[HSE06 hybrid DFT] 4H-carborundum [P6_3mc], C self-interstitial adjacent to a Ga dopant on a Si site, 4H polytype, charge 0, spin 1/2, on the quasi-cubic site of Si, about Cs symmetry, nucleus: C with 3 Si at 1.85 to 1.86 Å and 1 Ga at 1.96 Å, 2.86 Å from the atom with the most spin, mean of 2 alike: smallest-magnitude principal value of the ¹³C hyperfine tensor = 6.99 MHz, middle principal component of the carbon-13 HFC tensor (ordered by magnitude) = 7.25 MHz, largest-magnitude principal value of the ¹³C hyperfine tensor = 10.6 MHz, part of the ¹³C hyperfine constant a_iso due to core-electron spin polarization = -0.53 MHz
[HSE06 hybrid DFT] cubic diamond (carbon), substitutional Ag dopant, charge +1, spin 1, about C3v symmetry, nucleus: C with 3 C at 1.50 Å and 1 Ag at 1.90 Å, 3.03 Å from the atom with the most spin: smallest-magnitude principal value of the ¹³C hyperfine tensor = -1.11 MHz, middle principal component of the carbon-13 HFC tensor (ordered by magnitude) = -1.11 MHz, largest-magnitude principal value of the ¹³C hyperfine tensor = -15.2 MHz, part of the ¹³C hyperfine constant a_iso due to core-electron spin polarization = 5.34 MHz